| Compound | Symmetry | Case | Functional | Remark | Result |
|---|---|---|---|---|---|
| monoclinic AgAuB2O4 | C2 | - | r2SCAN+D3(BJ) | - | cell volume per atom 12.5 Å³/atom |
| tetragonal IrPt6Ag | P4/mmm | - | DFT (r2SCAN) | - | cell volume per atom 15.3 Å³/atom |
| NiZn6 | Cmcm | neutral Zn vacancy (next to 2 Ni and 9 Zn), 28-atom cell, Ni-rich | GAM | doubtful: it includes the strain energy of another functional's geometry | defect formation energy 1.27 eV |
| (101)-oriented tetragonal BaCaSb surface | P4/nmm | t_film = 12.9 Å | hybrid DFT (HSE06) | - | calculated bandgap energy 0.00 eV |
| (100)-oriented tetragonal LaPtPdGa2 surface | P4/nmm | t_film = 6.5 Å | DFT (r2SCAN) | - | ⟨dNN⟩ 2.613 Å; distance between the top and bottom atomic planes of the slab 4.754 Å; shortest interatomic distance 2.430 Å |
| (0001)-oriented hexagonal Fr2RbSb surface | P63/mmc | t_film = 18.0 Å | mBEEF | - | ionization energy 2.02 eV |
| Sr5Se4Te | I4/m | (001) surface, 12.6 Å film | r2SCAN+D3(BJ) | - | conduction band minimum below the vacuum level 2.15 eV |
| (110)-oriented cubic IrCoGe2 surface | Fm-3m | t_film = 6.3 Å | DFT (PBEsol) | - | E_surf 0.83 J/m^2 |
| L12 PdCu3 | Pm-3m | germanium substituting for copper (GeCu), 1/24 substitution | r2SCAN+rVV10 | doubtful: it includes the strain energy of another functional's geometry | substitutional energy -0.79 eV |
| monoclinic Al7PAs6 | Cm | antimony substituting for phosphorus (SbP), 1/5 substitution | hybrid DFT (HSE06) | - | calculated maximum bandgap in the neighbourhood of the Fermi energy 2.082 eV; calculated energy separation between the highest filled and lowest empty states 2.082 eV |
| hexagonal Y2AuCuSi2 | P-6m2 | zinc substituting for copper (ZnCu), 1/4 substitution | HSE12s | - | average DOS within approximately ±0.4 eV of the Fermi level 0.362 states/eV per atom |
| MnP-type FeAs | Pnma | - | DFT (r2SCAN) | not the ground state | net magnetic moment μ 0.45 μB per atom |
| monoclinic NbV2Mo3Si2 | C2 | - | PET-MAD-S 1.6 (machine-learned potential) | - | cell volume per atom 14.3 Å³/atom |
| MgZr2N3 | Pnma | Co substituting for Mg, 1 in 8 | DFT (r2SCAN) | - | average DOS within approximately ±0.4 eV of the Fermi level 0.170 states/eV per atom; spin polarisation of the electronic states near the Fermi level -4.93 %; net μ_spin per cell 2.33 μ_B; largest local spin magnetic moment μ_spin 2.088 μ_B |
| anti-CdI2-type dititanium oxide | - | - | hybrid DFT (HSE06) | - | average DOS within approximately ±0.4 eV of the Fermi level 0.254 states/eV per atom |
| rhombohedral Sc5C | R-3m | oxygen substituting for carbon (OC), 1/4 substitution | HISS | - | average DOS within approximately ±0.4 eV of the Fermi level 0.882 states/eV per atom |
| monoclinic YTiCu3Pd3 | Pm | - | WC | doubtful: it includes the strain energy of another functional's geometry | ΔE_mix vs. Pmm2 YTiPd6 and Pmm2 YTiCu6 -24.70 meV atom⁻¹ |
| orthorhombic GaInAs2 | Pmc21 | - | DFT (PBEsol) | - | cell volume per atom 25.5 Å³/atom |
| CuGa2Te4 | I-42m | - | PET-OMAD-S (machine-learned potential) | - | bulk modulus B 35 GPa |
| hexagonal Sc2ZrAl6 | P6/mmm | hafnium substituting for zirconium (HfZr), 1/6 substitution | hybrid DFT (HSE06) | - | average DOS within approximately ±0.4 eV of the Fermi level 0.296 states/eV per atom |
| monoclinic CaNi4Au8 | C2/m | neutral gold self-interstitial (Au_{i}), 26-atom simulation cell, with respect to the elemental phases | MACE-MPA-0 (machine-learned potential) | doubtful: a label or description may not fit the structure that was computed | defect formation energy 2.08 eV |
| orthorhombic Co2AuSn | Pmmm | iron substituting for cobalt (FeCo) (site 1 of 2), in-plane biaxial strain of +1%, (100)-oriented ({110} in the tetragonal setting), 1 of 16 sites doped | SOGGA | - | average DOS within approximately ±0.4 eV of the Fermi level 1.065 states/eV per atom; spin polarisation of the electronic states near the Fermi level -46.43 %; net μ_spin per cell 10.98 μ_B; largest local spin magnetic moment μ_spin 2.387 μ_B |
| (110)-oriented tetragonal MgHfPt2Sb2 surface | I-42d | t_film = 11.1 Å | DFT-LDA | doubtful: it includes the strain energy of another functional's geometry | E_surf 1.50 J/m^2 |
| orthorhombic ScInS3 | Cmc21 | free-standing 2D crystal, 1 layer thick | rVV10 | - | cleavage energy Ecl 0.36 J/m^2 |
| orthorhombic copper germanate | - | lead substituting for germanium (PbGe), 1/8 substitution | rVV10 | not the ground state; doubtful: the moment doesn't fit the electron count, so bands are partly filled on this k-mesh | net μ_spin per cell 7.743 μ_B; largest local spin magnetic moment μ_spin 0.630 μ_B |
| (001)-oriented orthorhombic TaAlB surface | Cmcm | t_film = 4.6 Å | DFT (r2SCAN) | - | electron work function 4.13 eV |
| trigonal Ta3Nb2C2N3 | P3m1 | neutral carbon-on-nitrogen antisite (CN) (next to 6 Nb), 40-atom simulation cell, with respect to the elemental phases | SevenNet-0 (machine-learned potential) | - | defect formation energy 1.58 eV |
| RbAgC2 | P4/mmm | Cs substituting for Rb, 1 in 8 | DFT (PBEsol) | - | calculated maximum bandgap in the neighbourhood of the Fermi energy 2.421 eV; calculated energy separation between the highest filled and lowest empty states 2.421 eV |
| rhombohedral GaAlSe3 | R3c | - | DFT (PBEsol) | - | wavenumber of the lowest-lying optical phonon at the Brillouin zone centre (negative if imaginary) 81.48 1/cm |
| MnCo6P4 | P-6m2 | neutral P vacancy (6-fold site), 33-atom cell | DFT (r2SCAN) | - | average outward displacement of the defect's nearest neighbors 0.020 Å; largest displacement of a host atom 0.392 Å |
| cubic cerium nitride | Fm-3m | phosphorus substituting for nitrogen (PN), P doping level: 6.25% | MS0 | - | average DOS within approximately ±0.4 eV of the Fermi level 1.123 states/eV per atom |
| Hf3ZrS2Se6 | Pm | sheet, 2 layers | HSE06+D3 | - | cleavage energy Ecl 0.25 J/m^2 |